DFT results

## amorphous In-Ga-Zn oxide (In:Ga:Zn = 1:1:2), O atom (of those within 4 Å) whose 1s level changes most at interstitial H (charge -1)
LAK ΔSCF on r2SCAN geometries results
remark: not checked against measurements; a learned potential made the glass; without the cell's charged background, about 0.2 eV higher per unit of positive charge; some sites include a lasting rearrangement of the glass; most sites probably have a lower form
site-averaged oxygen 1s core-electron binding energy shift (ΔCEBE) for the 3 sites bonded to 1 indium and 2 gallium atoms, relative to the oxygen mean in the defect-free film: 0.03 eV
average O 1s binding energy shift of the 5 O atoms coordinated by 1 In, 1 Ga and 1 Zn, with respect to the O average in the defect-free film: -0.62 eV

## Co diffusion along the coincident-site Cu(111)/SiO₂(0001) heterointerface (O-terminated α-quartz SiO₂), 4:1 coincidence cell, rotation angle 0°, SiO₂ strained by 2.8% and 2.8%
DFT (PBEsol) results
remark: the same calculation in r2SCAN missed its lab check; an idealized interface
Q = E_f + Em along [1-21] (E_f = 0 if no defect must form): 1.44 eV

## antimony(III) telluride, Te primary knock-on atom (PKA), Bi2Te3-type, 3 Sb nearest neighbours, 140 atoms, 0 K, lattice fixed at r2SCAN+rVV10, PKA launched about 3° off [10-10], 64° away from a bonded neighbour, passing 1.8 Å from the Sb atom lying 4.9 Å ahead, one run with an 8.29 eV PKA
RPBE on r2SCAN geometries results
remark: not checked against measurements
excess potential energy ΔE_pot over the pristine lattice at the trajectory's highest-energy snapshot: 6.04 eV

## reaction of surface-bound C₆H₆ with one oxygen adatom to yield an adsorbed CCHCHCHCHCH ring and adsorbed OH on the (100) face of rhodium
harmonic transition-state theory on RPBE//rev-vdW-DF2 results
log10(kf/s⁻¹) at 200 °C, per site at unit coverages: -0.6
log10(kf/s⁻¹) at 300 °C, per site at unit coverages: 1.6
log10(kf/s⁻¹) at 400 °C, per site at unit coverages: 3.1
log10(k_rev/s⁻¹) at 300 °C, per site at unit coverages: 8.8

## corundum (aluminum oxide), interstitial Ni atom, charge +3, spin 1/2, about Ci symmetry, nucleus: Al with 6 O at 1.80 to 2.12 Å, 2.85 Å from the atom with the most spin, mean of 2 alike
HSE06 hybrid DFT results
remark: the isotropic part lacks core polarization
smallest-magnitude principal component of A(²⁷Al): -1.73 MHz
intermediate-magnitude principal component of A(²⁷Al): -3.76 MHz
largest-magnitude principal component of A(²⁷Al): -4.09 MHz

## CH₃I(ads) → CH₃(ads) + I(ads) on Al/Cu-terminated θ-CuAl₂(101)
harmonic transition-state theory on optB88-vdW//rev-vdW-DF2 results
remark: the same calculation in rev-vdW-DF2 missed its lab check on barriers
log₁₀ of the forward rate constant kf (s⁻¹) at 200 °C: 6.1
log₁₀ of the forward rate constant kf (s⁻¹) at 300 °C: 7.2
log₁₀ of the forward rate constant kf (s⁻¹) at 400 °C: 8.0
log10(k_rev/s⁻¹) at 300 °C, per site at unit coverages: -7.5
reactive sticking coefficient at 300 °C (log10): -3.7

## Hf0.5Zr0.5O2/SiO2 on Si(001), Si atom (bonded to 1 H at 1.72 Å and 4 Si at 2.33 to 2.52 Å; bonded to the added H; 7.4 Å into the Si from the Si/SiO2 interface at the channel's upper face) at interstitial H (charge -1; 7.4 Å into the Si from the Si/SiO2 interface at the channel's lower face) in a stack
PBEsol ΔSCF on HSE06 geometries results
remark: atoms' shifts narrowly missed their lab check; one small model of the interface; the frozen core made Si's shifts 12% too large in test molecules
change in the same atom's Si 2p binding energy on introducing the defect: -0.39 eV
ΔEB^initial(Si 2p) vs. the same atom without the defect: -0.40 eV
final-state contribution to the Si 2p core-level shift relative to the same atom without the defect: 0.01 eV

## HCO adsorbed on Ru(0001) precovered with 0.6 cymene per nm², 1.59 nm² cell, cymene: p-cymene
rev-vdW-DF2 results
remark: an adsorbed state may be short-lived
q_ads (Bader): -0.48 e
adsorption-induced work function change: -0.07 eV
wavenumber of the stiffest harmonic adsorbate mode: 2823 cm^-1

## pristine Au(111), ordered monolayer of the amine C18H39N (R-NH2 → RNH2*, R = octadecyl), 5.49 molecules per square nanometre, with 2 in the computational cell
r2SCAN+rVV10 on rev-vdW-DF2 geometries results
remark: not checked against measurements; without the herringbone reconstruction
surface work function prior to functionalisation: 5.28 eV

## missing indium atom near the interface of In₀.₅Ga₀.₅As coherently grown on InP(001), 3.7 Å deep in InP, measured from interface 1, 4-fold coordinated by P
TASK results
remark: one site in one model; a metastable level in HSE06; the same calculation in HSE06 missed its lab check
Et − Ev (-2/-3), In₀.₅Ga₀.₅As: 0.41 eV

## amorphous In-Ga oxide (In:Ga = 1:5), O atom (bonded to 3 Ga; 3.18 Å from the defect) at an O vacancy (charge +2; the missing O was bonded to 3 Ga; nearest metals Ga at 2.1 Å, Ga at 2.5 Å, Ga at 2.8 Å, Ga at 3.1 Å and Ga at 3.2 Å)
HSE06 on r2SCAN geometries results
remark: such values missed their lab check; a learned potential made the glass
¹⁷O quadrupole coupling C_Q (eQV_zz/h): 5.47 MHz

## otherwise clean GaAs(110) surface, reaction CH3* + H* → CH4(g) (recombinative desorption) at two bonded surface atoms (Al-CH3 and As-H), surface supercell of 1.35 nm²
ωB97M-V//r2SCAN+rVV10 results
remark: not checked against measurements
ΔE_rxn (separated products): 0.19 eV
reaction energy ΔE before by-product desorption, products adsorbed: -0.06 eV
energy needed to release the adsorbed product into the gas phase: 0.25 eV